[DFT (r2SCAN)] BaIr2Al3 (space group Cmcm): electrons per atom (filled shells, Ba 5p) = 5.9, band centre from the Fermi level (filled shells, Ba 5p) = -13.68 eV, electrons per atom (filled shells, Ir 5d) = 8.3, band centre from the Fermi level (filled shells, Ir 5d) = -2.91 eV, electrons per atom (filled shells, Al 3p) = 2.3, band centre from the Fermi level (filled shells, Al 3p) = -3.34 eV
[DFT (r2SCAN)] MgTiNiPt (space group F-43m): reflectance (450 nm) = 52 %, reflectance (550 nm) = 47 %, reflectance (633 nm) = 54 %, reflectance (650 nm) = 55 %
[DFT (r2SCAN)] AgSbSeS (space group P4/mmm): energy of formation = -0.14 eV per atom
[DFT (r2SCAN)] La2PdAu3Sn4 (space group P-4m2): absorption of a small sphere in water (400 to 700 nm) = 17 μm²/μm³, absorption of a small sphere in water (700 to 1350 nm) = 6.2 μm²/μm³